H interstitial near the interface of noncrystalline SiO<sub>2</sub> on noncrystalline InGaZnO<sub>4</sub> (model 2) (0.1 Å into the amorphous InGaZnO4 from interface 1, bonded to 1 O at charge +1, bonded to 1 In + 1 Zn at charge -1) was studied in r2SCAN meta-GGA (remark: one site in one model; one charge is only metastable; the glass itself may hold the carrier; the same calculation in HSE06 missed its lab check), where its (+1/-1) charge transition level above the VBM of amorphous InGaZnO<sub>4</sub> equals 2.32 eV.